Task: estimate the r²SCAN+rVV10 result for Ca2Sc2O5 (space group Cmcm).
Answer: modulus of rigidity 79 GPa and Young's modulus 203 GPa

Task: estimate the r²SCAN+rVV10 result for BaCd4Al12Se9S12 (space group Fmm2).
Answer: modulus of rigidity 20 GPa and Young's modulus 50 GPa

Q: What does r2SCAN give for ZrCo2Ge2 (space group I4/mmm)?
A: The modulus of rigidity is 83 GPa and the Young's modulus is 210 GPa.

Q: What does r2SCAN give for Mn3Nb8O16 (space group Pmna)?
A: The modulus of rigidity is 60 GPa and the Young's modulus is 157 GPa.

Q: What does r2SCAN give for Ni4AuGa3 (space group Cmmm)?
A: The modulus of rigidity is 51 GPa and the Young's modulus is 140 GPa.

Task: estimate the r²SCAN+rVV10 result for Y3ThN4 (space group R-3m).
Answer: modulus of rigidity 112 GPa and Young's modulus 276 GPa

Task: estimate the r2SCAN result for Zn5O4S (space group Cmc21).
Answer: modulus of rigidity 41 GPa and Young's modulus 111 GPa

Q: What does r2SCAN give for V9N4 (space group R-3m)?
A: The modulus of rigidity is 112 GPa and the Young's modulus is 295 GPa.

Q: What does r2SCAN give for Li2Ga2W3TeO16 (space group P2)?
A: The modulus of rigidity is 68 GPa and the Young's modulus is 176 GPa.

Task: estimate the r2SCAN result for ordered Hf0.5Zr0.5FeRuSi (space group P-4m2).
Answer: modulus of rigidity 116 GPa and Young's modulus 299 GPa

Q: What does r2SCAN give for Pd15ZnBi4 (space group P4/mmm)?
A: The modulus of rigidity is 39 GPa and the Young's modulus is 108 GPa.

Q: What does r2SCAN give for Ni2GaAl (space group P-6m2)?
A: The modulus of rigidity is 86 GPa and the Young's modulus is 216 GPa.

Task: estimate the r²SCAN+rVV10 result for ordered Sb2Se1.5S1.5 (space group P21/m).
Answer: modulus of rigidity 14 GPa and Young's modulus 36 GPa

Task: estimate the r2SCAN result for CuAl2-type Ta2Ni (space group I4/mcm).
Answer: modulus of rigidity 98 GPa and Young's modulus 258 GPa

Task: estimate the r2SCAN result for Zn3Ti2GeN6 (space group Cm).
Answer: modulus of rigidity 70 GPa and Young's modulus 185 GPa

Task: estimate the r²SCAN+rVV10 result for KV3O8 (space group P21/m).
Answer: modulus of rigidity 22 GPa and Young's modulus 55 GPa